{"compound": "amorphous SiO2 with 4.1 OH per 100 Å² of surface", "system": "reaction O-[C3H9Si]* + Hf(MeCp)2Me(OMe) → O-Hf(MeCp)2(OMe)* + [C3H9Si]Me (Hf(MeCp)2Me(OMe) = methoxo(methyl)bis(methylcyclopentadienyl)hafnium) at a full inhibitor layer of (dimethylamino)trimethylsilane (bound by SiMe3(NMe2) + H* → SiC3H9* + C2H7N; 2.8 per nm²), less one molecule per cell,, in-plane cell area 1.45 nm²", "method": "ωB97M-V//r2SCAN+rVV10", "remark": "not checked against measurements; an unconfirmed saddle; one patch of a glass that a learned potential made; the slab has a lower form", "transition-state energy relative to the separated reactants [eV]": 1.34, "activation energy E_a referenced to the adsorbed state [eV]": 2.48}
{"compound": "bare Ru(0001) surface", "system": "reaction HfCp(NMe2)3 → Hf(C5H5)(NMe2)2* + NMe2* (HfCp(NMe2)3 = (cyclopentadienyl)tris(dimethylamido)hafnium) at a full inhibitor layer of acetic acid (bound by AcOH → C2H3O2* + ½ H2; 7.6 per nm²), in-plane cell area 1.57 nm²", "method": "rev-vdW-DF2//r2SCAN+rVV10", "remark": "not checked against measurements; a structure isn't fully relaxed; a surface atom is drawn up, over an unknown barrier; from a constrained structure, not a true saddle", "transition-state energy relative to the separated reactants [eV]": 7.01, "activation energy E_a referenced to the adsorbed state [eV]": 7.51, "ΔE_TS = E_TS(with inhibitor) − E_TS(without inhibitor), best site on each surface [eV]": 8.79}